Simulation summary

* amorphous InGaZnO₄ generated with a cooling rate of 270 K/ps, O atom (neighbours Zn at 1.92 Å (which has 4 O), Zn at 1.97 Å (5 O), Zn at 2.07 Å (5 O), In at 2.13 Å (5 O); 2.47 Å from the defect) at interstitial H (charge 0; as H on metal; nearest metals Zn at 1.8 Å, Ga at 2.0 Å, Zn at 2.7 Å, In at 3.1 Å and Ga at 3.1 Å): HSE06 on r2SCAN geometries (remark: a learned potential made the glass; the structure isn't a minimum in HSE06; this form is never the stable one in HSE06) one-third of the trace of the ¹⁷O hyperfine tensor -23.9 MHz, ¹⁷O hyperfine coupling A_xx (smallest-magnitude principal value) -10.8 MHz, principal value of A(¹⁷O) with the second-largest magnitude -11.1 MHz, ¹⁷O hyperfine tensor eigenvalue of greatest magnitude -49.8 MHz